Calculated properties

[PBEsol ΔSCF on r²SCAN geometries] periclase (magnesium monoxide), Re-for-Mg substitution (Re(Mg)), charge -1, atom: Mg with 6 O at 1.98 to 2.11 Å, 4.2 Å from the defect (remark: such values missed their lab check, which had only other elements; the frozen core may make Mg's shifts 10 to 20% too large): change in magnesium 2p binding energy from its perfect-crystal value = -0.49 eV